hexagonal PtSn (10-11) surface, top layer a half layer of Pt, then Sn / DFT-r2SCAN / outward shift δz of outer Pt atoms with respect to mid-slab: -0.45 Å
C15H13ClN2O2S [P-1], F replacing O, site 2i at 0.43 0.43 0.11 / DD-RSH-CAM / trap level E_t − E_v (+1/0): 1.67 eV / donor ionization energy (+1/0): 2.83 eV / acceptor ionization energy (0/-1): 4.18 eV / trap depth E_c − E_t (0/-1): 0.33 eV
Ag2SbBS4 (010) surface [Pmn21], top layer 2 Ag, then 2 S, from the bulk band edges / DFT-HSE06 / E_vac − E_VBM: 5.9 eV
Ba2CaBi2 [Cmc21], La on Ba's site, site 4a at 0 0.04 0 / DFT-HSE06 / trap level E_t − E_v (+1/0): 1.34 eV / donor ionization energy (+1/0): 0.02 eV
Rb3V2Br9 (0001) surface [P63/mmc], top layer Rb, then 3 Br, from the bulk band edges / DFT-HSE06 / E_vac − E_VBM: 6.7 eV
Cd2ZnTe2Se (100) surface [Cmc21], top layer CdTe, then ZnSe, from the bulk band edges / DFT-HSE06 / E_vac − E_VBM: 5.8 eV
SrGe2B2O8 (101) surface [Pnma], top layer 2 O, then Sr, from the bulk band edges / DFT-HSE06 / E_vac − E_VBM: 8.0 eV
Fe0.25Al0.75F3 [R-3c], random solid solution / r²SCAN+U / mean separation between nearest-neighbor iron and fluorine atoms: 1.92 Å / mean separation between nearest-neighbor aluminum and fluorine atoms: 1.81 Å